With PBEsol ΔSCF on r2SCAN+rVV10 geometries, we obtain for a surface Ga atom (bonded to 3 O, and to C of the adsorbate; 1.2 Å below the adsorbate-free surface's top heavy atom) beside intact adsorbed CF2 on clean amorphous InGaZnO4 (coverage 0.86 per nm²) (remark: its lab check passed, but had no case like this; one small patch, and a learned potential made the glass; its calibration, in a metal, may not carry over; at best metastable, as a reacted form is lower; a bond of the surface opens) a core-level Ga 2p3/2 binding energy (from the vacuum level of the adsorbate-free surface, calibrated to one measured line) of 1123.12 eV.